Computed values

| Crystal | Symmetry | Theory | Band centre from the valence band top (filled shells, Br 4p) [eV] |
|---|---|---|---|
| ThIBr | P3m1 | r²SCAN+rVV10 | -4.44 |